Within r2SCAN ΔSCF on r2SCAN+rVV10 geometries, a surface Hf atom (bonded to 4 O, 2 F and H, and to B of the adsorbate; 1.0 Å below the adsorbate-free surface's top heavy atom) beside reacted B2H6 (rearranged) on monoclinic HfO2 with a fluorinated (001) face carrying bridging fluorine at an areal density of 7.6 nm⁻² (at a coverage of 0.95/nm²) (remark: its lab check passed, but had no case like this; one of several forms of this termination; the surface is metastable, as it has a lower form; its calibration, in a metal, may not carry over; other products may be lower; less sure for a transition metal in a compound) is found to have a Hf 4f7/2 BE (vs. E_vac of the adsorbate-free surface, one-point calibration to experiment) of 23.07 eV. A Hf atom (in C8H26HfN4; bonded to 4 N, and to 2 O of the surface) of reacted Hf(NMe2)4 (turned into C8H26HfN4 (with H2 from the slab, on O)) on monoclinic ZrO2(001) hydroxylated to 7.5 bridged OH groups/nm² (at a coverage of 0.93/nm²) was studied in HSE06 ΔSCF on r2SCAN+rVV10 geometries (remark: its lab check passed, but had no case like this; its calibration, in a metal, may not carry over; other products may be lower; less sure for a transition metal in a compound), where its Hf 4f7/2 BE (vs. E_vac of the adsorbate-free surface, one-point calibration to experiment) equals 20.90 eV. A Hf atom (in a molecule with no bond to the surface; bonded to 4 N) of intact adsorbed Hf(NMe2)4 on β-Si3N4(0001) (6.0 NH2/nm², 6.0 NH/nm²) (at a coverage of 0.67/nm²) was studied in r2SCAN ΔSCF on r2SCAN+rVV10 geometries (remark: its lab check passed, but had no case like this; its calibration, in a metal, may not carry over; less sure for a transition metal in a compound), where its Hf 4f7/2 BE (vs. E_vac of the adsorbate-free surface, one-point calibration to experiment) equals 19.61 eV. Within RPBE ΔSCF on r2SCAN+rVV10 geometries, a Hf atom (bonded to 4 I, and to Co and 3 Si of the surface) of intact adsorbed HfI4 on Si-terminated bare CoSi2(111) surface (outermost trilayer Si-Co-Si) (at a coverage of 0.91/nm²) (remark: its lab check passed, but had no case like this; its calibration, in a metal, may not carry over; at best metastable, as a reacted form is lower; less sure for a transition metal in a compound) is found to have an EB(Hf 4f7/2) (EF = 0, calibrated to one experimental line) of 15.71 eV. A Hf atom (bonded to 4 I, and to 3 Co of the surface) of intact adsorbed HfI4 on bare (0001)-oriented cobalt surface (at a coverage of 1.19/nm²) was studied in r2SCAN ΔSCF on r2SCAN+rVV10 geometries (remark: its lab check passed, but had no case like this; its calibration, in a metal, may not carry over; about the mean of a spin-split line; less sure for a transition metal in a compound), where its EB(Hf 4f7/2) (EF = 0, calibrated to one experimental line) equals 15.48 eV. A Hf atom (in Cl2Hf; bonded to 2 Cl, and to 3 O of the surface) of the adsorbed product of the step O-H* + O-HfCl3* → (O)2HfCl2* + HCl (earlier: HfCl4 binds at O-H and loses Cl as HCl) on surface-hydroxylated (0001) α-Al2O3 (areal density of bridging OH = 15.3 nm⁻²) (at a coverage of 0.73/nm²) was studied in HSE06 ΔSCF on r2SCAN+rVV10 geometries (remark: its lab check passed, but had no case like this; its calibration, in a metal, may not carry over; the product may have lower forms; less sure for a transition metal in a compound), where its Hf 4f7/2 BE (vs. E_vac of the adsorbate-free surface, one-point calibration to experiment) equals 20.68 eV. A Hf atom (bonded to 4 N, and to O of the surface) of intact adsorbed Hf(NEtMe)4 on uncovered (111) face of In2O3 in its bixbyite form (at a coverage of 0.56/nm²) was studied in PBEsol ΔSCF on r2SCAN+rVV10 geometries (remark: its lab check passed, but had no case like this; its calibration, in a metal, may not carry over; less sure for a transition metal in a compound), where its Hf 4f7/2 BE (vs. E_vac of the adsorbate-free surface, one-point calibration to experiment) equals 20.60 eV.